a Si dangling bond (backed by three N) with P in place of the Si near the interface of SiO2 on Si3N4 (6.8 Å into the amorphous Si3N4 from interface 1) was studied in HSE06 hybrid DFT (remark: one site in one model; this method missed its lab check), where its isotropic P-31 hyperfine coupling of the atom with the most spin (charge state -1) equals 177.2 MHz.